Simulation summary

crystal, symmetry, system, method, remark, result
Sn₃CoHf₅, "P6₃/mcm, no. 193", -, r2SCAN+SOC, -, orbital magnetic moment of tin with spins along c 0.001 μ_B; Sn orbital moment for magnetization along the a axis 0.002 μ_B
Al₄Co₅Cr, "P4/mmm, no. 123", -, r2SCAN+SOC, -, magneto-crystalline anisotropy energy density K_MCA -0.060 MJ/m³; magnetocrystalline energy -0.014 meV per magnetic atom
Sn₃Au₂Sc₃, "P-62m, no. 189", 197Au Mössbauer spectrum, r²SCAN, -, quadrupole splitting (QS) at the Au site 0.85 mm/s; principal EFG component Vzz at the Au site 8.02 ×10²¹ V/m²; quadrupole asymmetry parameter for gold 0.00
Cu2Al2Te3Se, C2, "neutral Al vacancy, Al-rich", r2SCAN+rVV10, -, formation energy before geometry optimization 3.03 eV
Ir₂TiHfSr, "I-4m2, no. 119", -, r²SCAN, -, magnitude of e²qQ/h at the Hf site 1830 MHz; maximum hafnium nuclear quadrupole resonance (NQR) frequency 392 MHz
Ca3Rh8B6, Fmmm, holes, r2SCAN+SOC, "The undoped crystal's own electrons and holes change the coefficient by 10 μV/K or more up to 10²¹ per cm³ at 300 K, up to 10²¹ at 600 K and up to 10²¹ at 900 K, and the second set's often at heavier doping and lower temperature too. Those values, of which some even have their sign reversed, hang on the overlap, and on giving electrons and holes the same relaxation time. r2SCAN can close a real gap", Seebeck coefficient α for a doping density of 1e+21/cm³ at 600 K -3 uV/K
Sb₁₀Te₉₀ glass, -, -, r2SCAN+rVV10, -, mass density (ρ) 5.688 g cm⁻³; average bond length 2.834 Å
ZrO₂, "Pca2₁, no. 29", substitutional Nb impurity at the Zr site, r2SCAN with HSE06 band edges, -, classical hole capture barrier (q = 0) 2.76 eV
PuSb, P4/mmm, -, r2SCAN+rVV10, -, average volume of plutonium atoms by Bader partitioning 22.9 Å3; average volume of antimony atoms by Bader partitioning 30.7 Å3
IrNbP, "Pnma, no. 62", -, r²SCAN, -, principal EFG component Vzz at the Ir site 4.27 ×10²¹ V/m²; quadrupole asymmetry parameter for iridium 0.60
SbAsTe₃, "C2/m, no. 12", positive charge carriers (holes), r2SCAN+SOC, "The undoped crystal's own electrons and holes change the coefficient by 10 μV/K or more up to 10¹⁸ per cm³ at 300 K, up to 10¹⁹ at 600 K and up to 10²⁰ at 900 K, and the second set's often at heavier doping and lower temperature too. Those values, of which some even have their sign reversed, hang on the gap, and on giving electrons and holes the same relaxation time. r2SCAN usually makes a gap too narrow. HSE06 gives these bands a gap of 0.35 eV", Seebeck coefficient α for a doping density of 1e+19/cm³ at 900 K -26 uV/K
ilmenite-type SnCaO₃, -, "substitutional Sb impurity at the Sn site, in the growth that favours it most", r2SCAN with HSE06 band edges, -, defect formation enthalpy with the Fermi energy at midgap -0.64 eV
BaSiO₃, "P2₁2₁2₁, no. 19", substitutional Al impurity at the Si site, r2SCAN with HSE06 band edges, -, trap level Et − Ev (0/+1) 0.91 eV
Co₃Y₂Si₅, "Ibam, no. 72", -, r2SCAN+SOC, -, spin magnetization 0.05 T
FeCl₆, "P-1, no. 2", -, r2SCAN+U+rVV10, -, CBM effective mass 3.00 m_e
Ga₄AuCu₃La₂, "P-4m2, no. 115", -, r²SCAN, -, magnitude of e²qQ/h at the Au site 74.0 MHz; maximum gold nuclear quadrupole resonance (NQR) frequency 37.0 MHz
Fe(SO4)F, C2/c, at 600 K, r2SCAN+U, -, phonon frequency at which cumulative κ_lat reaches 50% of the total 73 cm⁻¹; phonon frequency at which cumulative κ_lat reaches 90% of the total 313 cm⁻¹
Cmcm Pd3S(001) on Fd-3m La2Hf2O7(110), -, -, r2SCAN+rVV10, -, interfacial dipole 1.52 eV
AmFr₂Cl₈, "C2/m, no. 12", -, r2SCAN+rVV10, -, computed energy gap including spin-orbit interaction 0.83 eV
MnHgKBr₆, "P-31c, no. 163", -, r2SCAN+U+rVV10, -, magnitude of e²qQ/h at the Hg site 10.1 MHz; maximum mercury nuclear quadrupole resonance (NQR) frequency 5.06 MHz
pyrope garnet Al₂Mg₃Si₃O₁₂, -, "substitutional Sc impurity at the Mg site, in the growth that favours it most", r2SCAN with HSE06 band edges, -, defect formation enthalpy with the Fermi energy at midgap -0.91 eV
Cu2CdGeSe2S2, C2, -, r²SCAN, -, √⟨u_a²⟩ of S at 298 K 0.096 Å; rms displacement u_rms of S along [010] at T = 298 K 0.100 Å; root-mean-square displacement of sulfur along the c axis at 298 K 0.101 Å
ZnSrSb₂, "Pnma, no. 62", -, r2SCAN+SOC, "The undoped crystal's own electrons and holes change the coefficient by 10 μV/K or more up to 10²⁰ per cm³ at 300 K, up to 10²⁰ at 600 K and up to 10²¹ at 900 K, and the second set's often at heavier doping and lower temperature too. Those values, of which some even have their sign reversed, hang on the overlap, and on giving electrons and holes the same relaxation time. r2SCAN can close a real gap", thermoelectric power of the undoped crystal parallel to the a axis at 300 K -27 uV/K; thermoelectric power of the undoped crystal parallel to the a axis at 600 K -40 uV/K; thermoelectric power of the undoped crystal parallel to the a axis at 900 K -38 uV/K; Seebeck coefficient along b at zero doping and T = 300 K 75 uV/K; Seebeck coefficient along b at zero doping and T = 600 K -21 uV/K; Seebeck coefficient along b at zero doping and T = 900 K -64 uV/K
TiNbPt2, P4/mmm, -, r²SCAN, -, magnitude of e²qQ/h at the Ti site 0.373 MHz; maximum titanium nuclear quadrupole resonance (NQR) frequency 0.080 MHz; principal EFG component Vzz at the Nb site 0.88 ×10²¹ V/m²
FeZr₆P₂, "P-62m, no. 189", -, r²SCAN, -, ΘCW 223 K
InAgSeS, "Cc, no. 9", -, GW (G0W0@r2SCAN), -, computed band gap Eg 1.42 eV
Mn₂Zr₂C₃, "C2/m, no. 12", -, r2SCAN+SOC, -, m_orb(Mn) for M ∥ [0.43 1 −0.52] 0.002 μ_B; m_orb(Mn) for M ∥ [0.39 −0.08 1] 0.010 μ_B
Sr2PO3N, Pnma, electrons, HSE06+SOC, -, maximum power factor per unit relaxation time (PF/τ) for Seebeck magnitudes ≥ 100 μV/K at 900 K 14 ×10¹⁰ W/(m K² s)
Cd₅OS₄, "I-4m2, no. 119", positive charge carriers (holes), HSE06+SOC, -, maximum PF/τ at 300 K 10 ×10¹⁰ W/(m K² s); maximum PF/τ at 600 K 24 ×10¹⁰ W/(m K² s); maximum PF/τ at 900 K 43 ×10¹⁰ W/(m K² s)
CrPt₂Se₆, "C2/m, no. 12", -, r2SCAN+SOC, -, magneto-crystalline anisotropy energy density K_MCA 1.03 MJ/m³; magnetocrystalline energy 1.3 meV per magnetic atom
Ir₃MnNp₂, "R-3m, no. 166", 193Ir Mössbauer spectrum, r²SCAN, -, quadrupole splitting (QS) at the Ir site -3.68 mm/s; principal EFG component Vzz at the Ir site -23.1 ×10²¹ V/m²; quadrupole asymmetry parameter for iridium 0.47
Mn4ZnGeN2, P-6m2, -, r2SCAN+SOC, -, magneto-crystalline anisotropy energy density K_MCA 0.36 MJ/m³; magnetocrystalline energy 0.055 meV per magnetic atom